First-principles data

At the r2SCAN+SOC level, conduction electrons in orthorhombic BaAu2P4 (space group #70) (remark: The undoped crystal's own electrons and holes change the coefficient by 10 μV/K or more up to 10¹⁹ per cm³ at 600 K and up to 10²⁰ at 900 K, and the second set's often at heavier doping and lower temperature too. Those values, of which some even have their sign reversed, hang on the gap, and on giving electrons and holes the same relaxation time. r2SCAN usually makes a gap too narrow. HSE06 gives these bands a gap of 0.75 eV) shows a Seebeck coefficient at 600 K (doping 1e+18 per cm³) of -50 μV/K, a Seebeck coefficient at 600 K (doping 1e+19 per cm³) of -425 μV/K, a Seebeck coefficient at 600 K (doping 1e+20 per cm³) of -258 μV/K and a Seebeck coefficient at 600 K (doping 1e+21 per cm³) of -98 μV/K.
At the HSE06+SOC level, holes in the valence band of trigonal BiGeTe3 (space group #162) shows a Seebeck coefficient at 600 K (doping 1e+18 per cm³) of -33 μV/K, a Seebeck coefficient at 600 K (doping 1e+19 per cm³) of 239 μV/K, a Seebeck coefficient at 600 K (doping 1e+20 per cm³) of 170 μV/K and a Seebeck coefficient at 600 K (doping 1e+21 per cm³) of 64 μV/K.
According to r2SCAN+SOC, electrons in Y4AgBiS8 (space group R3m) has a Seebeck coefficient at 600 K (doping 1e+18 per cm³) of -623 μV/K, a Seebeck coefficient at 600 K (doping 1e+19 per cm³) of -426 μV/K, a Seebeck coefficient at 600 K (doping 1e+20 per cm³) of -241 μV/K and a Seebeck coefficient at 600 K (doping 1e+21 per cm³) of -101 μV/K.
According to r2SCAN+SOC, conduction electrons in monoclinic RbBe2P3O10 (space group #15) has a Seebeck coefficient at 600 K (doping 1e+18 per cm³) of -505 μV/K, a Seebeck coefficient at 600 K (doping 1e+19 per cm³) of -309 μV/K and a Seebeck coefficient at 600 K (doping 1e+20 per cm³) of -132 μV/K.
At the r2SCAN+SOC level, holes in BiPtSbO6 (space group P-31c) shows a Seebeck coefficient at 600 K (doping 1e+18 per cm³) of 738 μV/K, a Seebeck coefficient at 600 K (doping 1e+19 per cm³) of 539 μV/K, a Seebeck coefficient at 600 K (doping 1e+20 per cm³) of 341 μV/K and a Seebeck coefficient at 600 K (doping 1e+21 per cm³) of 144 μV/K.
According to r2SCAN+SOC, holes in the valence band of trigonal K3LuV2O8 (space group #164) (remark: The holes are so heavy that they may hop rather than move in bands, which the calculation assumes) has a Seebeck coefficient at 600 K (doping 1e+18 per cm³) of 860 μV/K, a Seebeck coefficient at 600 K (doping 1e+19 per cm³) of 662 μV/K, a Seebeck coefficient at 600 K (doping 1e+20 per cm³) of 464 μV/K and a Seebeck coefficient at 600 K (doping 1e+21 per cm³) of 267 μV/K.
According to r2SCAN+SOC, holes in the valence band of orthorhombic Ge2TeSe (space group #26) (remark: The undoped crystal's own electrons and holes change the coefficient by 10 μV/K or more up to 10¹⁹ per cm³ at 600 K and up to 10²⁰ at 900 K, and the second set's often at heavier doping and lower temperature too. Those values hang on the gap, and on giving electrons and holes the same relaxation time. r2SCAN usually makes a gap too narrow. HSE06 gives these bands a gap of 0.36 eV) has a Seebeck coefficient at 600 K (doping 1e+18 per cm³) of 119 μV/K, a Seebeck coefficient at 600 K (doping 1e+19 per cm³) of 325 μV/K, a Seebeck coefficient at 600 K (doping 1e+20 per cm³) of 229 μV/K and a Seebeck coefficient at 600 K (doping 1e+21 per cm³) of 85 μV/K.
According to HSE06+SOC, conduction electrons in triclinic C4H12F2Ga2N2O8P2 (space group #2) has a Seebeck coefficient at 600 K (doping 1e+18 per cm³) of -542 μV/K, a Seebeck coefficient at 600 K (doping 1e+19 per cm³) of -345 μV/K, a Seebeck coefficient at 600 K (doping 1e+20 per cm³) of -162 μV/K and a Seebeck coefficient at 600 K (doping 1e+21 per cm³) of -40 μV/K.